DFT results

- diamond cubic Si [Fd-3m], Bi on Si's site next to Sb on Si's site, charge 0, atom: Sb with 6 Si at 2.52 to 3.20 Å and 1 Bi at 3.14 Å, part of the defect: HSE06 ΔSCF on r2SCAN geometries (remark: such values missed their lab check, which had only other elements; one k-point can split like atoms by about 0.3 eV) core-level Sb 3d binding-energy shift (relative to Sb on Si's site at charge +1) -1.13 eV